Q: What does DFT (r2SCAN) give for an isolated 0.84 nm thick (001) slab of nickel silicide NiSi (#62) (12-atomic-layer slab, both surfaces Si-terminated, unrelaxed spacing of 0.59 Å to the subsurface Ni layer, ordered Cl adlayer (5.9 atoms/nm²) on the top surface, T = 300 K, transport along [010]) (remark: not checked against measurements; for the clean film: a slightly lower magnetic state may exist)?
A: The ballistic conductance ratio G/G_clean (same crystallographic direction) is 0.810.

Q: What does HSE06-D3(BJ)//r²SCAN+rVV10 give for the reaction OH* + APTES → C9H22NO3Si* + H2O (APTES = (3-aminopropyl)triethoxysilane) on methylated a-SiO₂ slab modeling SiOCH, bearing 2.8 Si-CH₃ groups and 1.4 OH groups per nm² (1.45 nm² of surface per supercell) (remark: r2SCAN+rVV10 missed its lab check on barriers; one patch of a glass that a learned potential made; the slab may have a lower form)?
A: The ΔE‡ (from the adsorbed state) is 1.78 eV and the ETS − E(separated reactants) is 0.22 eV.

Task: estimate the r²SCAN-D4//ωB97X-D3(BJ) result for the gas-phase dissociative ionization e⁻ + Mo(O)H2 → MoH2 + O⁺ + 2 e⁻ (remark: not checked against measurements).
Answer: thermodynamic energy threshold E_thr at 0 K 20.14 eV

Q: What does transition-state theory on r²SCAN+rVV10 with PBEsol's prefactor give for the isolated Rh adatom on Ru(0001) at an A step (square microfacet) (remark: this method missed its lab check on barriers; the slab's magnetism may be an artefact)?
A: The k_terrace per path for hopping (T = 25 °C) is 9200 s⁻¹, the k_terrace per path for hopping (T = 100 °C) is 490000 s⁻¹, the k_terrace per path for hopping (T = 250 °C) is 4.5e+07 s⁻¹ and the k_terrace per path for hopping (T = 400 °C) is 5.5e+08 s⁻¹.

Q: What does ωB97X-D3(BJ) give for gaseous [AlBr3]2 (name: aluminium tribromide dimer)?
A: The aluminum–aluminum distance is 3.246 angstrom and the shortest Al–Br distance is 2.228 angstrom.

Task: estimate the detailed balance with unit sticking on rev-vdW-DF2 result for SiBr2(CH3)2 adsorbed on Mo(110) (remark: this method missed its lab check on binding energies).
Answer: log10 of the desorption rate constant in s⁻¹ at 200 °C 7.1, log10 of the desorption rate constant in s⁻¹ at 300 °C 8.7 and log10 of the desorption rate constant in s⁻¹ at 400 °C 9.7

Task: estimate the DFT-LDA result for the H-WSTe/MoSe₂ van der Waals bilayer (AbA BaB, upper layer ordered S-W-Te from the interface) (sites labeled bottom to top, uppercase for anions and lowercase for cations, strained to the same lattice parameter) (remark: not checked against measurements).
Answer: interlayer separation measured between the facing planes of atoms 2.987 angstrom, electrostatic potential of the top vacuum region relative to the bottom one 1352.6 mV, interlayer shear frequency ωS in the rigid-layer model 17.1 cm⁻¹ and out-of-plane rigid-layer mode frequency 30.5 cm⁻¹

Task: estimate the DFT (r2SCAN) result for the hcp Ru(0001) / 3 atomic planes of O-terminated rutile RuO2(100) / hcp Ru(0001) junction (ordered bottom → top, 12:5:12 lateral supercell, strained ≤3%, close-packed directions in parallel) (remark: an idealized interface; a layer is distorted or partly rebuilt; a lower structure may exist).
Answer: upper-interface interlayer spacing, RuO₂–Ru 1.30 angstrom, minimum O-Ru distance at the interface between the RuO₂ and the upper Ru 1.94 angstrom and shortest Ru-Ru distance (between the RuO2 and the upper Ru) 2.63 Å

Task: estimate the PBEsol ΔSCF on r²SCAN+rVV10 geometries result for an O atom (in MoO2; bonded to Mo, and to Ir of the surface) of the adsorbed product of the step MoO2Cl* → MoO2* + Cl* (earlier: MoO2Cl2 dissociates at its bond to Cl) on bare Ir(111) surface (areal coverage of 0.98 per square nanometer) (remark: its lab check passed, but had no case like this; the product may have lower forms).
Answer: O 1s binding energy (referenced to the Fermi level, calibrated to one measured line) 529.77 eV

Task: estimate the hybrid DFT (HSE06) result for tantalum in an interstitial position (Taᵢ) in baddeleyite-type HfO₂ (net spin moment: 0 μB for charge +3, 1 μB for charge +2) (remark: the spin is unsure; a lower electronic state was found; the host also self-traps holes; such energies were too low in their lab check).
Answer: Eem for hole capture at q = +2 (vertical, if radiative) 2.46 eV and E_abs for hole photoemission to the valence band from q = +3 (vertical) 4.33 eV

Task: estimate the transition-state theory on ωB97M-V//r²SCAN+rVV10 result for the reaction Mo(CO)5* + H2 → Mo(CO)5(H2) (which leaves the surface) on hydroxylated monoclinic ZrO2(-111), with 4.5 bridging OH per nm², carrying the product of Mo(CO)6 → Mo(CO)5* + CO (1.33 nm² slab cell, gas phase at 10 Pa) (remark: not checked against measurements).
Answer: activation energy of the reaction from the adsorbed state, from the local Arrhenius slope at 250 °C 0.96 eV, base-10 logarithm of the unimolecular rate constant from the adsorbed state in s⁻¹ at 250 °C 3.3, log10 of the rate constant of the reverse reaction in s⁻¹ at 250 °C 9.4, Arrhenius-form activation energy for release of the gaseous product from the surface at 250 °C 0.60 eV, log10 k_des (k_des in s⁻¹) for the gaseous product at 250 °C 12.4 and log10 of the reactive sticking probability at 250 °C -9.6

Q: What does PBE0-D3(BJ)//ωB97X-D3(BJ) give for the gas-phase electron-impact dissociative ionization SiH₂(AsH₃) + e⁻ → AsH₃⁺ + SiH₂ + 2e⁻ (remark: not checked against measurements)?
A: The thermodynamic energy threshold E_thr at 0 K is 10.67 eV.

Q: What does PBEsol on r²SCAN+rVV10 geometries give for perovskite SrTiO₃ with 2 Ta substituting for Ti and 1 Sr vacancy per 8 formula units (most favorable arrangement found, cell and ions relaxed, space group P2, referred to pseudo-cubic axes a ≤ b ≤ c) (remark: not checked against measurements)?
A: The average BEC of Sr along a is 2.49 e, the mean strontium dynamical effective charge along the b axis is 2.51 e, the mean Z*cc(Sr) is 2.58 e, the average BEC of Ta along a is 7.93 e, the mean tantalum dynamical effective charge along the b axis is 8.26 e and the mean Z*cc(Ta) is 7.95 e.

Task: estimate the RPBE on r²SCAN+rVV10 geometries result for an orthorhombic (Pca2_1) Hf₀.₅Zr₀.₅O₂(001) ferroelectric capacitor with Mo(110) electrodes at zero bias (8 cation planes thick, ordered alloy, bcc Mo strained to fit the film, abrupt single-domain model, polarization counted from cubic fluorite, with 1/2 O removed and 1/2 N added for each outermost cation at its top interface) (remark: not checked against measurements).
Answer: up-minus-down polarization difference in n-type SBH, averaged over both electrodes 0.02 eV and energy difference between polarization states (up minus down) -0.05 J m-2

Q: What does r²SCAN+rVV10 give for an orthorhombic (Pca2_1) Hf₀.₅Zr₀.₅O₂(001) ferroelectric capacitor with Ru(0001) electrodes at zero bias (single-domain ordered-alloy slab with 8 cation planes, hexagonal close-packed ruthenium strained to match it, abrupt contacts, P = 0 for cubic fluorite) (remark: the same calculation in HSE06 missed its lab check; the electrode is strained by up to 5.9%)?
A: The electron SBH at the interface on the tail side of the polarization vector is 2.14 eV, the electron Schottky barrier height with polarization pointing toward the interface is 2.35 eV, the φBp at the interface where P points from the electrode into the film is 2.48 eV and the hole barrier height for polarization directed toward the interface is 2.27 eV.

Q: What does hybrid DFT (HSE06) give for O vacancy with added F near the amorphous HfO₂/amorphous In₃GaZn₂O₈ interface (0.5 Å into the a-In₃GaZn₂O₈ from interface 2) (remark: one site in one model; not checked against measurements)?
A: The binding energy of F relative to a free F atom (positive if bound), charge state +1 before and after binding is 5.96 eV.

Q: What does optB88-vdW on rev-vdW-DF2 geometries give for an ordered monolayer of the phosphonic acid C10H6F17O3P (R-PO(OH)2 → RPO3H* + H*, R = 1H,1H,2H,2H-perfluorodecyl, H* on a surface anion) on pristine (0001) face of the α polymorph of Al₂O₃ (grafting density 2.04 molecules/nm², 2 per simulation cell) (remark: this kind of calculation missed its lab check; such changes were mostly too negative; protons moved, so the layer isn't quite the equation's product; includes a rearrangement of the surface)?
A: The work function shift ΔΦ on coating (vacuum-level step, excluding band bending) is 0.20 eV.

Task: estimate the DFT-LDA result for Sn-alloyed anatase TiO₂ with 1 Sn on the Ti sublattice per 8 formula units ((101)-oriented film under +2% biaxial strain, space group Cm) (remark: not checked against measurements).
Answer: calculated energy gap 2.19 eV

Task: estimate the B2GP-PLYP-D3(BJ)//ωB97X-D3(BJ) result for the gas-phase DEA reaction AlH₃(CO) + e⁻ → AlH₂(CO) + H⁻ (remark: not checked against measurements).
Answer: thermodynamic energy threshold E_thr at 0 K 2.64 eV

Q: What does DFT (r2SCAN) give for a Ga atom (bonded to 4 O; 2.95 Å from the defect) at an O vacancy holding two H (charge +2; as one H on metal and a hydroxyl; the missing O was bonded to 1 In and 2 Ga; nearest metals Ga at 1.6 Å, In at 2.1 Å, Ga at 2.7 Å, Ga at 3.0 Å and In at 3.2 Å) in a-In-Ga-O (cation ratio In:Ga = 1:1) (remark: such values missed their lab check; a learned potential made the glass)?
A: The C_Q(⁷¹Ga) is 9.0 MHz and the quadrupolar asymmetry parameter ηQ is 0.78.

Q: What does DFT (r2SCAN) give for oxygen in an interstitial position (Oᵢ) in molybdenum silicide Mo₃Si (#223) (energetically preferred site, O with 1 Si and 3 Mo neighbors, referenced to O₂ gas) (remark: not checked against measurements)?
A: The E_sol (no ZPE) is 0.59 eV and the heat of solution with zero-point correction is 0.65 eV.

Task: estimate the DFT-LDA result for antipolar orthorhombic (Pbca) Hf0.5Zr0.5O2 with Y on 3.12% of the cation sites, Ga on 3.12% of the cation sites and compensating vacancies on 1.56% of the O sites (stress-free, one quasi-random Hf15Zr15YGaO63 cell) (remark: not checked against measurements).
Answer: shortest axis of the pseudocubic unit cell 4.974 angstrom, intermediate axis length of the pseudocubic unit cell 5.028 angstrom and longest pseudocubic lattice parameter 5.188 angstrom

Q: What does HSE06 (partly with r²SCAN force constants) + T-matrix and Boltzmann transport give for iron in an interstitial position (Feᵢ) in β-Ga₂O₃ (1 × 10^20 defects per cm^3, each with charge +1 and 3 unpaired electrons, no phonon scattering by free carriers) (remark: the same calculation in r2SCAN missed its lab check on dopants that give free carriers; the defect's scattering is probably a little low; leaves out scattering by the defect's spin or reorientation; the longest shear waves are probably too slow; rough, as an atom is too loosely held to be harmonic)?
A: The average phonon-defect scattering rate at 1 THz is 0.78 ns⁻¹.

Task: estimate the DFT-LDA result for Mg/Ti co-doped rocksalt GaN with 4.17% Mg and 4.17% Ti on the cation sites (cell and ions relaxed to zero stress, single Ga₄₄Mg₂Ti₂N₄₈ SQS cell) (remark: the same calculation in r2SCAN+rVV10 missed its lab check).
Answer: energy relative to the wurtzite-type (B4) structure 756.4 meV per formula unit